Simulation summary

| compound | symmetry | system | method | remark | result |
|---|---|---|---|---|---|
| Rh vacancy on Si-terminated B20 RhSi(110) | - | non-reconstructed surface, lowest-γ termination | RPBE | the same calculation in r2SCAN missed its lab check on pure metals' adatoms; a lower path may exist | migration barrier (along [001]) 2.01 eV; activation energy of diffusion, formation plus migration (along [001], stoichiometric crystal at 300 °C) 2.66 eV; migration barrier (across [001]) 1.95 eV; activation energy of diffusion, formation plus migration (across [001], stoichiometric crystal at 300 °C) 2.60 eV |
| Zr–N bond cleavage in ZrF3-NHZr(OH)3 (a cluster model of an oxidized zirconium nitride surface) by HF2⁻ in aqueous solution | - | 1 M etchant, 3 more waters treated explicitly, bond from the metal to the incoming group forms first | ωB97M-V/C-PCM//B3LYP-D4 | this method missed its lab check; the change with temperature is unreliable; another path, with a much lower barrier, may be taken instead; the metal has fewer neighbors than in many solids, so may react far more easily than its film; the metal may hold too few waters; ωB97M-V's barriers on metals are below measured ones; forms with a further bridge, which can be much lower, were left out | log10 of the Eyring rate per bond in s⁻¹ (80 °C, 1 mol/L of etchant) -1.2 |
| complexation reaction [MoO2(OH)2(H2O)] + C2H4O2 → [MoO2(C2H3O2)(OH)(H2O)2] in water | - | ligand, in any protonation state: acetate | PBE0-D3(BJ)/SMD//B3LYP-D4 with 12 explicit outer waters | not checked against measurements, and ωB97M-V/SMD's mean absolute error on binding constants is 1.8 log units | log10 of the equilibrium constant at 25 °C 2.2 |
| gas-phase DEA reaction TaI3 + e⁻ → TaI2 + I⁻ | - | - | ωB97M-V//ωB97X-D3(BJ) | not checked against measurements; a ground state's spin is unsure | thermochemical threshold energy at 0 K 0.38 eV |
| gas-phase dissociation GaPhCl2 → GaPhCl + Cl | - | - | PBE0-D3(BJ)//ωB97X-D3(BJ) | not checked against measurements | bond dissociation energy at 0 K 4.36 eV |
| gas-phase bond fission of CHCl2Br yielding CCl2Br + H | - | - | ωB97M-V//ωB97X-D3(BJ) | not checked against measurements | bond dissociation energy at 0 K 3.95 eV |
| wurtzite GaN with Zn on 8.33% of the cation sites and Hf on 8.33% of the cation sites | - | stress-free, one quasi-random Ga40Zn4Hf4N48 cell | r2SCAN | the same calculation in r2SCAN+rVV10 missed its lab check | optical permittivity perpendicular to c 5.64; optical permittivity along c 5.86 |
| the gas-phase ion-pair formation e⁻ + BCl(OH2) → BCl⁻ + H2O⁺ + e⁻ | - | - | ωB97M-V//ωB97X-D3(BJ) | not checked against measurements | thermochemical threshold energy at 0 K 12.71 eV |
| beta-trisilicon tetranitride | - | complex of substitutional C on the N site and an interstitial O atom, charge +2, spin 1/2, on the N site with 3 Si at a mean 1.73 Å, about C1 symmetry, nucleus: Si with 4 N at 1.70 to 1.92 Å, 2.75 Å from the atom with the most spin | DD-PBE0 on HSE06 geometries | - | net spin on the atom (in its Voronoi cell) 0.024 electrons |
| MoO2Cl2* + Si* → MoO2Cl* + SiCl* step on the (111) surface of Mo | - | - | harmonic transition-state theory on r2SCAN+rVV10//rev-vdW-DF2 | the same calculation in rev-vdW-DF2 missed its lab check on barriers | log10 of the forward rate constant in s⁻¹ (200 °C, per site at unit coverages) 5.8; log10 of the forward rate constant in s⁻¹ (300 °C, per site at unit coverages) 7.4; log10 of the forward rate constant in s⁻¹ (400 °C, per site at unit coverages) 8.2 |
| InGaZnO4 | P2/m | interstitial O, with its cations ordered, net spin 0 μB at charge +2 and 1 μB at charge +1 | HSE06 | - | transition level above valence band (+2/+1) 0.45 eV; transition level below conduction band (+2/+1) 2.57 eV |
| atomic H adsorbed on hydroxylated α-Al2O3(0001), with 15.3 bridging OH per nm² | - | adsorbate loading of 0.73 per nm² | r2SCAN+rVV10 | - | net Bader charge on the adsorbate -0.06 e; vacuum level shift on adsorption 0.17 eV; magnitude of the adsorbate's Hirshfeld spin moment 0.73 μB |
| the reaction RuCl2(CO)2* → RuCl2(CO)* + CO* on Ru(0001) precovered with 5.9 N per nm² | - | 1.02 nm² cell | rev-vdW-DF2 | the barrier may be too high, as the path starts above the reactants' lowest state; the saddle has no imaginary mode on a rigid slab | Ru-C distance in the transition state (breaking bond) 2.40 Å; net Bader charge on the adsorbate in the transition state -0.41 e; zero-point correction to the forward barrier -0.05 eV |
| solid Zn(C12H27N2Si)(Et) (C12H27N2Si has SMILES CC(C)(C)[N-][Si](C)(C)CN1CCCCC1) | - | molecular solid, space group: P-1, formula units per primitive cell: 2 | r2SCAN-D4//rev-vdW-DF2 | the same calculation in rev-vdW-DF2 missed its lab check on differences between like compounds | static sublimation energy (no vibrations) 107.8 kJ/mol; sublimation enthalpy at 298 K (estimated as the static energy minus 2RT) 102.8 kJ/mol; D4 dispersion part of the static sublimation energy 72.6 kJ/mol |
| α-cristobalite SiO2(101) with 4.9 single silanols per nm² | - | recoil ejection of O from the surface, outward normal impulse on the oxygen atom, bound to the surface via 2 silicon neighbors and recessed 1.50 Å from the highest atom, recoil energy 12.07 eV, one trajectory in a 1.63 nm² cell at 0 K | r2SCAN molecular dynamics | - | magnetic moment within the O's atomic spheres (at 74.07 fs) 1.53 μB; magnetic moment within the O's atomic spheres (at 98.07 fs) 1.56 μB |
| a free-standing (001) film of 6 cation layers cut from polar orthorhombic (Pca21) Hf0.5Zr0.5O2 | - | polar axis c, Hf and Zr in alternate planes, bare, faces named by its polarization as cut | HSE06 on r2SCAN+rVV10 geometries | not checked against measurements | energy of the crystal that it was cut from relative to the bulk monoclinic (P21/c) phase 67.1 meV per cation |
| gas-phase dissociation ZrCpBr → ZrCp + Br | - | - | ωB97M-V//ωB97X-D3(BJ) | not checked against measurements; a ground state's spin is unsure | bond dissociation energy at 0 K 4.93 eV |
| single Ru-for-W substitution 3.1 Å under the terminating Si plane of tetragonal WSi2(112) | - | - | rev-vdW-DF2 | this method missed its lab check on pure metals | substitution energy (Ru taken from solid Ru, W returned to solid W) -0.50 eV; segregation energy (from the like site 5.1 Å deep, negative if this site is favored) -0.16 eV |
| clean (110) facet of W | - | H2O adsorbed on a full inhibitor layer of acetylacetone (enol) (bound by Hacac → C5H7O2* + ½ H2; 2.7 per nm²), 1.48 nm² slab cell, gas phase at 10 Pa | transition-state theory on rev-vdW-DF2//r2SCAN+rVV10 | r2SCAN+rVV10 missed its lab check on layers' densities and losses | log10 of the equilibrium fractional coverage by the intact molecule, ignoring reactions (250 °C) -10.1 |
| Σ65 (740)[001] symmetric tilt grain boundary in fcc Ir | - | - | PBEsol + Landauer transport | the same calculation in r2SCAN missed its lab check | specific resistance 0.538 fΩ m²; mean electron reflection probability 52.6 %; Landauer conductance per area 0.9785 ×10¹⁵ S/m² |
| cubic aluminium arsenide | - | interstitial H atom, charge state +1, free-carrier scattering neglected | r2SCAN + T-matrix and Boltzmann transport | this method missed its lab check on dopants that give free carriers; the defect's scattering is probably a little low; rough, as an atom is too loosely held to be harmonic | threshold defect concentration (lowering the lattice thermal conductivity at 300 K by 10%) 2.7e+18 cm⁻³; threshold defect concentration (lowering the lattice thermal conductivity at 300 K by 50%) 4.2e+19 cm⁻³ |
| Ti2InC MAX phase | - | at the r2SCAN equilibrium geometry | r2SCAN + spin-orbit coupling | - | product ρλ of resistivity and mean free path (constant mean free path, along a) 14.5 ×10⁻¹⁶ Ω m²; product ρλ of resistivity and mean free path (constant mean free path, along c) 78.5 ×10⁻¹⁶ Ω m²; product ρλ of resistivity and mean free path (constant mean free path, from the conductivity's mean over directions) 19.9 ×10⁻¹⁶ Ω m² |
| Sb on Mo's site in free-standing monolayer 2H-MoSe2 | - | - | HSE06 | such sites, shapes and spins missed their lab check | distance from the Sb atom to its nearest neighbour, Se (charge -1) 2.64 Å; Bader charge of the Sb atom (charge -1) 1.29 e; net spin moment (charge -2) 1 μB; distance from the Sb atom to its nearest neighbour, Se (charge -2) 2.69 Å; Bader charge of the Sb atom (charge -2) 1.20 e |
| Si(100)-2×1 with the dangling bond of every dimer atom saturated by one Cl | - | etch step (*Si)2SiCl2 + HF(g) → (*Si)SiCl2F + *SiH (HF breaking the Si-Si back bond; once the site has reacted with 1 Cl2), A_cell = 1.18 nm² | transition-state theory on HSE06-D3(BJ)//r2SCAN+rVV10 with a CCSD(T) cluster correction | r2SCAN+rVV10 missed its lab check on barriers; includes the strain of a crowded layer | log10 of the rate of crossing the barrier in s⁻¹ (from the gas at 1 Torr, per free site, 25 °C) -19.2; log10 of the rate of crossing the barrier in s⁻¹ (from the gas at 1 Torr, per free site, 250 °C) -9.9; log10 of the rate of crossing the barrier in s⁻¹ (from the gas at 1 Torr, per free site, 600 °C) -4.9; log10 of the rate constant of crossing the barrier in s⁻¹ (from the adsorbed state, 25 °C) -12.0 |
| (21-33) twin grain boundary in hcp osmium | - | - | PBEsol + spin-orbit coupling + Landauer transport | the same calculation in r2SCAN missed its lab check | specific resistance 0.931 fΩ m²; mean electron reflection probability 55.1 %; Landauer conductance per area 0.5913 ×10¹⁵ S/m² |
| non-crystalline SiBCN with 8 atom % H (represented by Si28B24N54C8H10) | - | reaction B-N + HF → B-F + H-N of one molecule with one B-N bond, at one 1.51 Å bond picked as typical, with the attacked B bonded to 2 N and 1 C, and the leaving N to 1 B and 2 Si at angles of 124° and 140° to the bond, in the product | r2SCAN+rVV10 | the glass is a bond-switching model; the attacked bond doesn't fully break | Bader charge of the attacked B 2.25 e; Bader charge of the leaving N -1.87 e; Bader charge of the molecule's F -0.88 e; Bader charge of the transferred H 0.39 e |
| CaGa4 | I4/mmm | r2SCAN structure | LAK + Boltzmann transport with a constant mean free path | the same calculation in r2SCAN missed its lab check; so anisotropic that a polycrystal's value can lie far from the mean | apparent carrier density from the size of the mean Hall coefficient at 295 K 1.21 ×10²² cm⁻³; Hall mobility at 295 K per nm of mean free path 2.43 cm²/(V s) |
| the reaction CH3CH2CO* → CH3CHCO* + H* on Co(0001) | - | - | RPBE//rev-vdW-DF2 | not checked against measurements | reaction energy (each species adsorbed separately) 0.30 eV |
| Pca2₁ Hf0.5Zr0.5O2 with 6.25% Ca on cation sites, compensated by vacancies on 3.12% of O sites | - | (111) thin film under 0% epitaxial strain, equal biaxial, one Hf15Zr15Ca2O62 SQS supercell, single-domain, Cartesian 1 along the longest lattice vector of the polar cell, 3 along +P with fluorite as the zero of polarization | r2SCAN+rVV10 | not checked against measurements | elastic constant C11 359 GPa; elastic constant C22 372 GPa; elastic constant C33 377 GPa; elastic constant C23 127 GPa; elastic constant C13 118 GPa; elastic constant C12 147 GPa |
| hydroxylated m-HfO2(-111) slab with 2.3 singly coordinated and 2.3 bridge-bonded OH groups per nm² of surface | - | surface Hf atom (bonded to 6 O, and to N of the adsorbate; 1.8 Å below the adsorbate-free surface's top heavy atom; one of 2 alike) beside the adsorbed product of the step O-H* + HfCp(NMe2)3 → O-Hf(C5H5)(NMe2)2* + HNMe2, coverage = 0.76/nm2 | r2SCAN+rVV10 | the product may have lower forms | shortest bond length Hf-O 2.10 Å; longest bond length Hf-O 2.26 Å; bond length Hf-N (to the adsorbate) 2.36 Å |
| gaseous Me2C=CH2 | - | name: isobutene | ωB97X-D3(BJ) | - | Hirshfeld charge on the CH2 group -0.03 e; Hirshfeld charge on the C atom that bears no H -0.05 e; Hirshfeld charge on each CH3 group 0.04 e |
| moly disilicide | - | step edge parallel to [1-11] between (110) terraces, C11b structure, unreconstructed, one layer high, from the vicinal (2 1 -1) surface with terraces 5.9 Å wide, lowest-energy edge termination in PBEsol at midway chemical potentials, whose least coordinated atom is Si with 5 neighbours, stoichiometric, for the Mo atom with 7 neighbours within 3.13 Å | PBEsol | - | outward displacement from the bulk site (normal to the vicinal surface) -0.13 Å; mean change in its bond lengths from the bulk -2.3 %; centre of its occupied d states (relative to the Fermi level) -2.24 eV |